Simulation summary

A Zn atom (bonded to 6 O; to 4 O without the defect; 2.86 Å from the defect) at interstitial H (charge -1; as H on metal; nearest metals Ga at 1.5 Å, Zn at 2.5 Å, In at 2.6 Å, Zn at 2.9 Å and In at 3.3 Å) in InGaZnO4 quenched into the amorphous state at 270 K ps⁻¹ was studied in LAK on r2SCAN geometries (remark: such values missed their lab check; a learned potential made the glass; usually not the lowest form at this charge), where its quadrupole coupling C_Q of ⁶⁷Zn equals 11.8 MHz.